First-principles data

[r²SCAN] Ca2Mn2N3 (C2/m): field gradient Vzz (Ca) = -4.37 ×10²¹ V/m², field gradient's asymmetry (Ca) = 0.51, quadrupole coupling size (Ca) = 4.31 MHz, highest NQR line (Ca) = 0.900 MHz, field gradient Vzz (Mn) = -4.96 ×10²¹ V/m², field gradient's asymmetry (Mn) = 0.01
[r²SCAN] LaZrNi2P2 (P-3m1): field gradient Vzz (P) = -0.24 ×10²¹ V/m², field gradient's asymmetry (P) = 0.00
[r2SCAN+U] CaZnFe(AsO4)2(O2) (P-1): field gradient Vzz (Ca) = -6.01 ×10²¹ V/m², field gradient's asymmetry (Ca) = 0.47, quadrupole coupling size (Ca) = 5.93 MHz, highest NQR line (Ca) = 1.24 MHz, field gradient Vzz (Zn) = 9.11 ×10²¹ V/m², field gradient's asymmetry (Zn) = 0.97
[r²SCAN] Mg2Ag5Al (Pbam): field gradient Vzz (Mg) = -0.16 ×10²¹ V/m², field gradient's asymmetry (Mg) = 0.59, quadrupole coupling size (Mg) = 0.766 MHz, highest NQR line (Mg) = 0.217 MHz, field gradient Vzz (Al) = -0.79 ×10²¹ V/m², field gradient's asymmetry (Al) = 0.90